## HfTiC2 (space group R-3m, rhombohedral)
DFT (r2SCAN) results
ρ_ph(300 K) along the best-conducting direction (r2SCAN): 13.00 μΩ cm
r2SCAN electrical resistivity anisotropy ratio (max/min): 1.1
phonon-limited resistivity at 77 K from the Ziman formula (r2SCAN): 0.78 μΩ cm
phonon-limited temperature coefficient of resistivity α (r2SCAN, 300 K): 0.52 % per K
electron mean free time in the Drude model at 300 K: 25.0 fs
r2SCAN plasma frequency: 3.76 eV